Computed values

compound	space group	system	functional	result
Ti2Ni	-	(101) film, about 14 Å thick ({310} on the underlying cubic axes), with Sc for the outermost Ti	HSE06	work function φ 2.75 eV
ruthenium (Ru)	R-3m, #166	(11-20) surface, 6.7 Å thick	r2SCAN	average DOS within approximately ±0.2 eV of the Fermi level 1.223 states/eV per atom
CsSnGaF6	P1, #1	neutral F vacancy defect (site 4 of 6), 27-atom cell, μ_i = μ_i(pure element)	PBEsol	E_form 5.17 eV
V2MoGe6	C222, #21	(001) surface, 13.2 Å thick	r2SCAN	average DOS within approximately ±0.2 eV of the Fermi level 0.595 states/eV per atom; electron spin polarization in an energy window around E_F 15.63 %; maximum site-projected spin moment 1.928 μ_B